Calculated properties

We ran PBEsol on PtBi [P63/mmc] (at the lattice parameters of PtSb) and found that its electronic DOS in a window of about ±0.2 eV centered on the Fermi energy is 0.430 states/eV per atom and its average Fermi velocity is 9.054 10⁵ m/s.

We ran LAK on Mo6C5 [C2/m] (biaxially strained by +0.8% in the (001) plane) and found that its electronic DOS in a window of about ±0.4 eV centered on the Fermi energy is 0.580 states/eV per atom, its energy difference ΔE with respect to the unstrained lattice is 1.361 meV per atom and its mean in-plane stress σ∥ (positive = tensile) is 2.324 GPa.

When TaSeTe [P3m1] is calculated with PBE+D3(BJ), the electronic DOS in a window of about ±0.4 eV centered on the Fermi energy is 0.713 states/eV per atom.

When NbMoS3Se [P3m1] (0.5 GPa) is calculated with PBE+D3(BJ), the electronic DOS in a window of about ±0.2 eV centered on the Fermi energy is 0.461 states/eV per atom.